Simulation summary

When Pd<sub>4</sub>Nb<sub>3</sub>C<sub>3</sub> (I4/mmm) is calculated with DFT-r2SCAN, the atomic volume is 13.5 Å3/atom.